orthorhombic barium bromide, neutral Ba vacancy, 24-atom supercell
functional: r²SCAN
mean outward relaxation of the nearest neighbours around the defect: -0.098 Å
maximum atomic displacement in the host lattice: 1.770 Å

orthorhombic cadmium titanate (CdTiO3) (space group Imma), neutral Ti vacancy, 40-atom supercell
functional: PBEsol
mean outward relaxation of the nearest neighbours around the defect: 0.126 Å
maximum atomic displacement in the host lattice: 0.415 Å

marcasite-type ruthenium diphosphide (space group Pnnm), neutral Ru vacancy, 24-atom supercell
functional: r²SCAN
mean outward relaxation of the nearest neighbours around the defect: -0.072 Å
maximum atomic displacement in the host lattice: 0.206 Å

monoclinic MgSnO2 (space group P2_1/m), neutral Sn vacancy, 32-atom supercell
functional: PBEsol
mean outward relaxation of the nearest neighbours around the defect: 0.215 Å
maximum atomic displacement in the host lattice: 0.631 Å